Computed values

- MoNbSe8W2 in Imm2, #44, (010)-plane biaxial strain: +2.25%: PBE+D3(BJ) maximum distance from Se to its first-shell neighbors 2.589 Å, strain along the (010) plane normal -0.872 %
- PbCd3S2Se2 in Cm, +1% biaxial strain in the (100) plane: GGA-PBEsol maximum distance from Se to its first-shell neighbors 2.900 Å, strain along the (100) plane normal -1.191 %
- ordered Cd0.5Zn0.5S0.5Se0.5 in Pmm2, #25, uniaxially strained by +1.6% along [001]: GGA-PBE maximum distance from Se to its first-shell neighbors 2.658 Å, average lateral strain -0.628 %
- Pb2SSe2Sn in Immm, #71, uniaxially strained by +1.5% along [100]: GGA-PBEsol maximum distance from Se to its first-shell neighbors 3.072 Å, average lateral strain -0.477 %